Simulation summary

## NaNbO2 (sodium niobium oxide) (space group P3m1)
PBE results
crystal density: 5.256 g/cm^3
average nearest-neighbour interatomic distance: 2.173 Å

## MgSnO3 (space group R32)
PBEsol results
crystal density: 5.607 g/cm^3
average nearest-neighbour interatomic distance: 2.045 Å
unit-cell parameter a: 5.257 Å
lattice parameter c: 14.18 Å
mean distance d_avg of the 6 nearest atoms from the Mg site: 2.122 Å

## Sr-Ag-Ga compound SrAg2Ga (space group R-3m)
r2SCAN results
crystal density: 6.343 g/cm^3
average nearest-neighbour interatomic distance: 2.828 Å
unit-cell parameter a: 4.572 Å
lattice parameter c: 16.19 Å
mean distance d_avg of the 6 nearest atoms from the Ag site: 2.770 Å

## In7P4As2Sb (space group Cm)
PBEsol results
crystal density: 5.194 g/cm^3
average nearest-neighbour interatomic distance: 2.577 Å
unit-cell parameter a: 14.13 Å
lattice constant b: 4.261 Å
lattice parameter c: 12.80 Å
interaxial angle β in the conventional cell: 95.72 deg

## Mg4Zn3O7 (space group R-3m), R-3m order with 14% unlike pairs
PBEsol results
crystal density: 5.051 g/cm^3
average nearest-neighbour interatomic distance: 2.114 Å
unit-cell parameter a: 2.997 Å
lattice parameter c: 51.38 Å

## In4Al2P5Sb (space group Cm)
r2SCAN results
crystal density: 4.333 g/cm^3
average nearest-neighbour interatomic distance: 2.484 Å
unit-cell parameter a: 21.57 Å
lattice constant b: 4.142 Å
lattice parameter c: 7.188 Å
interaxial angle β in the conventional cell: 109.5 deg

## ScPb2BiO6 (scandium lead bismuth oxide) (space group Fm-3m)
PBE results
remark: doubtful
crystal density: 8.735 g/cm^3
mean distance d_avg of the 6 nearest atoms from the Bi site: 2.091 Å

## Fe3Au (space group Pm-3m)
PBEsol results
crystal density: 11.87 g/cm^3
average nearest-neighbour interatomic distance: 2.622 Å
unit-cell parameter a: 3.708 Å
mean distance d_avg of the 12 nearest atoms from the Fe site: 2.622 Å

## BiMn2ScO6 (bismuth manganese scandium oxide) (space group R3)
PBE results
crystal density: 6.438 g/cm^3
average nearest-neighbour interatomic distance: 2.043 Å
unit-cell parameter a: 5.391 Å
lattice parameter c: 14.14 Å
mean distance d_avg of the 3 nearest atoms from the Sc site: 2.133 Å

## GeBi2S2Te2 (space group I-4m2)
PBE results
crystal density: 6.686 g/cm^3
average nearest-neighbour interatomic distance: 2.862 Å
unit-cell parameter a: 6.019 Å
lattice parameter c: 11.11 Å
mean distance d_avg of the 6 nearest atoms from the Bi site: 3.014 Å

## CSn5 (space group P3m1)
PBE results
crystal density: 5.687 g/cm^3
average nearest-neighbour interatomic distance: 2.551 Å
unit-cell parameter a: 4.310 Å
lattice parameter c: 10.99 Å
first-shell ⟨d⟩ at the Sn site: 2.729 Å

## wurtzite CdTe (space group P63mc)
PBE results
crystal density: 5.492 g/cm^3
average nearest-neighbour interatomic distance: 2.866 Å
unit-cell parameter a: 4.676 Å
lattice parameter c: 7.665 Å
mean distance d_avg of the 4 nearest atoms from the Te site: 2.867 Å
experiment: density = 5.9 g/cm³ (wurtzite, 300 K), a = 4.58, c = 7.5 Å (wurtzite)

## Cu3Fe (space group Fm-3m)
PBE results
crystal density: 8.399 g/cm^3
average nearest-neighbour interatomic distance: 2.511 Å
unit-cell parameter a: 5.798 Å
mean distance d_avg of the 8 nearest atoms from the Cu site: 2.511 Å

## ordered ZnS0.5Se0.5 (space group Ima2)
PBE results
crystal density: 4.595 g/cm^3
average nearest-neighbour interatomic distance: 2.392 Å
unit-cell parameter a: 7.905 Å
lattice constant b: 7.908 Å
lattice parameter c: 11.18 Å

## ordered Mg0.25Zn0.75S (space group R-3m)
PBE results
crystal density: 4.272 g/cm^3
average nearest-neighbour interatomic distance: 2.561 Å
unit-cell parameter a: 3.634 Å
lattice parameter c: 35.55 Å
mean distance d_avg of the 6 nearest atoms from the S site: 2.568 Å

## face-centered cubic Ti
LDA results
crystal density: 4.970 g/cm^3
average nearest-neighbour interatomic distance: 2.828 Å
unit-cell parameter a: 3.999 Å
mean distance d_avg of the 12 nearest atoms from the Ti site: 2.828 Å
experiment: Ti (fcc, Fm-3m): a = 4.02 Å (film, nanostructure, nanocrystalline, initial growth stage, ion-beam sputtered); Ti (α, hexagonal, P63/mmc): density = 4.5 g/cm³